Computed values

Zn$_{2}$SrO$_{3}$ in Immm
functional: HSE06 hybrid DFT
total magnetic moment per atom: 0.00 Bohr magnetons per atom

MnNiO$_{2}$ in R$\bar{3}$m
functional: r2SCAN meta-GGA
total magnetic moment per atom: 0.00 Bohr magnetons per atom

Mg$_{25}$Cs$_{2}$H$_{52}$ in I$\bar{4}$2m
functional: r2SCAN+rVV10
total magnetic moment per atom: 0.00 Bohr magnetons per atom

WNi12Sn2Te2 in I4mm
functional: DFT (PBEsol)
total magnetic moment per atom: 0.00 Bohr magnetons per atom

TaSiSb in P4/nmm
functional: r2SCAN meta-GGA
total magnetic moment per atom: 0.00 Bohr magnetons per atom

Pt$_{3}$Ni$_{2}$ in P4/m
functional: r2SCAN meta-GGA
total magnetic moment per atom: 0.57 Bohr magnetons per atom

MgHfO3 in P63/mmc
functional: r2SCAN meta-GGA
total magnetic moment per atom: 0.00 Bohr magnetons per atom

Bi$_{2}$LaO$_{3}$N in P2$_{1}$/m
functional: r2SCAN+rVV10
total magnetic moment per atom: 0.00 Bohr magnetons per atom

FeY$_{2}$LiO$_{6}$ in P2$_{1}$/c
functional: r2SCAN+rVV10
total magnetic moment per atom: 0.00 Bohr magnetons per atom

Zr$_{37}$N$_{38}$ in R$\bar{3}$
functional: r2SCAN meta-GGA
total magnetic moment per atom: 0.00 Bohr magnetons per atom

BiNa$_{3}$O$_{4}$ in P2/c
functional: HSE06 hybrid DFT
total magnetic moment per atom: 0.00 Bohr magnetons per atom

Cs3Ga3Te2S4 in C2/c
functional: r2SCAN meta-GGA
total magnetic moment per atom: 0.00 Bohr magnetons per atom